Task: estimate the binary-encounter-Bethe (BEB) theory on G0W0 levels//ωB97X-D3(BJ) result for gaseous Cr(CO)4(PH3) (name: tetracarbonyl(phosphine)chromium) (remark: not checked against measurements).
Answer: electron collisional ionisation rate coefficient in a Maxwellian plasma with kT_e = 2 eV 9.4e-16 m³/s, electron collisional ionisation rate coefficient in a Maxwellian plasma with kT_e = 3 eV 5.3e-15 m³/s, electron collisional ionisation rate coefficient in a Maxwellian plasma with kT_e = 5 eV 2.9e-14 m³/s and electron collisional ionisation rate coefficient in a Maxwellian plasma with kT_e = 10 eV 1.4e-13 m³/s

Task: estimate the binary-encounter-Bethe (BEB) theory on G0W0 levels//ωB97X-D3(BJ) result for gaseous WOCl4(thf) (name: tetrachlorooxo(tetrahydrofuran)tungsten) (remark: not checked against measurements).
Answer: electron collisional ionisation rate coefficient in a Maxwellian plasma with kT_e = 2 eV 5.6e-16 m³/s, electron collisional ionisation rate coefficient in a Maxwellian plasma with kT_e = 3 eV 5.4e-15 m³/s, electron collisional ionisation rate coefficient in a Maxwellian plasma with kT_e = 5 eV 3.9e-14 m³/s and electron collisional ionisation rate coefficient in a Maxwellian plasma with kT_e = 10 eV 2.2e-13 m³/s

Task: estimate the binary-encounter-Bethe (BEB) theory on G0W0 levels//ωB97X-D3(BJ) result for gaseous SiMe3(NH2) (name: aminotrimethylsilane) (remark: not checked against measurements).
Answer: electron collisional ionisation rate coefficient in a Maxwellian plasma with kT_e = 2 eV 3.4e-16 m³/s, electron collisional ionisation rate coefficient in a Maxwellian plasma with kT_e = 3 eV 3e-15 m³/s, electron collisional ionisation rate coefficient in a Maxwellian plasma with kT_e = 5 eV 2.1e-14 m³/s and electron collisional ionisation rate coefficient in a Maxwellian plasma with kT_e = 10 eV 1.1e-13 m³/s

Q: What does binary-encounter-Bethe (BEB) theory on G0W0 levels//ωB97X-D3(BJ) give for gaseous WO2H(OiPr) (name: hydrido(isopropoxo)dioxotungsten) (remark: not checked against measurements)?
A: The electron collisional ionisation rate coefficient in a Maxwellian plasma with kT_e = 2 eV is 2e-16 m³/s, the electron collisional ionisation rate coefficient in a Maxwellian plasma with kT_e = 3 eV is 2.2e-15 m³/s, the electron collisional ionisation rate coefficient in a Maxwellian plasma with kT_e = 5 eV is 1.8e-14 m³/s and the electron collisional ionisation rate coefficient in a Maxwellian plasma with kT_e = 10 eV is 1.1e-13 m³/s.

Task: estimate the binary-encounter-Bethe (BEB) theory on G0W0 levels//ωB97X-D3(BJ) result for gaseous MnCl3 (name: manganese trichloride) (remark: not checked against measurements).
Answer: electron collisional ionisation rate coefficient in a Maxwellian plasma with kT_e = 2 eV 2.1e-16 m³/s, electron collisional ionisation rate coefficient in a Maxwellian plasma with kT_e = 3 eV 2.2e-15 m³/s, electron collisional ionisation rate coefficient in a Maxwellian plasma with kT_e = 5 eV 1.6e-14 m³/s and electron collisional ionisation rate coefficient in a Maxwellian plasma with kT_e = 10 eV 9e-14 m³/s

Q: What does binary-encounter-Bethe (BEB) theory on G0W0 levels//ωB97X-D3(BJ) give for gaseous GaMe(NEt2) (name: (diethylamido)(methyl)gallium) (remark: not checked against measurements)?
A: The electron collisional ionisation rate coefficient in a Maxwellian plasma with kT_e = 2 eV is 9.6e-16 m³/s, the electron collisional ionisation rate coefficient in a Maxwellian plasma with kT_e = 3 eV is 5.9e-15 m³/s, the electron collisional ionisation rate coefficient in a Maxwellian plasma with kT_e = 5 eV is 3.2e-14 m³/s and the electron collisional ionisation rate coefficient in a Maxwellian plasma with kT_e = 10 eV is 1.6e-13 m³/s.

Task: estimate the binary-encounter-Bethe (BEB) theory on G0W0 levels//ωB97X-D3(BJ) result for gaseous IrI2 (name: iridium diiodide) (remark: not checked against measurements).
Answer: electron collisional ionisation rate coefficient in a Maxwellian plasma with kT_e = 2 eV 8.9e-16 m³/s, electron collisional ionisation rate coefficient in a Maxwellian plasma with kT_e = 3 eV 6.4e-15 m³/s, electron collisional ionisation rate coefficient in a Maxwellian plasma with kT_e = 5 eV 3.6e-14 m³/s and electron collisional ionisation rate coefficient in a Maxwellian plasma with kT_e = 10 eV 1.5e-13 m³/s

Q: What does binary-encounter-Bethe (BEB) theory on G0W0 levels//ωB97X-D3(BJ) give for gaseous Mo(dmae) (name: (2-dimethylaminoethoxo)molybdenum) (remark: not checked against measurements)?
A: The electron collisional ionisation rate coefficient in a Maxwellian plasma with kT_e = 2 eV is 2.5e-15 m³/s, the electron collisional ionisation rate coefficient in a Maxwellian plasma with kT_e = 3 eV is 1.1e-14 m³/s, the electron collisional ionisation rate coefficient in a Maxwellian plasma with kT_e = 5 eV is 4.8e-14 m³/s and the electron collisional ionisation rate coefficient in a Maxwellian plasma with kT_e = 10 eV is 1.9e-13 m³/s.

Q: What does binary-encounter-Bethe (BEB) theory on G0W0 levels//ωB97X-D3(BJ) give for gaseous SnH3(SiH3) (name: trihydrido(silyl)tin) (remark: not checked against measurements)?
A: The electron collisional ionisation rate coefficient in a Maxwellian plasma with kT_e = 2 eV is 3.1e-16 m³/s, the electron collisional ionisation rate coefficient in a Maxwellian plasma with kT_e = 3 eV is 2.7e-15 m³/s, the electron collisional ionisation rate coefficient in a Maxwellian plasma with kT_e = 5 eV is 1.8e-14 m³/s and the electron collisional ionisation rate coefficient in a Maxwellian plasma with kT_e = 10 eV is 8.5e-14 m³/s.

Task: estimate the binary-encounter-Bethe (BEB) theory on G0W0 levels//ωB97X-D3(BJ) result for gaseous RuCl2(CO) (name: carbonyldichlororuthenium) (remark: not checked against measurements).
Answer: electron collisional ionisation rate coefficient in a Maxwellian plasma with kT_e = 2 eV 3.6e-16 m³/s, electron collisional ionisation rate coefficient in a Maxwellian plasma with kT_e = 3 eV 3.1e-15 m³/s, electron collisional ionisation rate coefficient in a Maxwellian plasma with kT_e = 5 eV 2.1e-14 m³/s and electron collisional ionisation rate coefficient in a Maxwellian plasma with kT_e = 10 eV 1.1e-13 m³/s